DFT results

| Compound | Space group | Theory | Result |
|---|---|---|---|
| aluminum monoxycarbide | Pna21, no. 33 | DFT (r2SCAN) | calculated minimum direct band gap 3.80 eV |
| CuI grown at 250 °C (anion share 1) with Zn at a doping level of 10^15 cm⁻³ | - | VASP (PBEsol with hybrid band edges) | base-10 logarithm of the hole concentration per cm³ 19.19; log₁₀ of the concentration of compensating charges in cm⁻³ 16.81 |
| NV defect (q = −1) in 3C-SiC with Sn in three back positions and strain components of +2%, +2% and −2% | - | r2SCAN energies of spin-polarised determinants | E_singlet − E_triplet 0.14 eV |
| +3% strained C-terminated 3C-SiC(111) surface functionalized with ⅔ NC and ⅓ P | - | DFT (PBEsol) | E_graft 0.488 eV per site |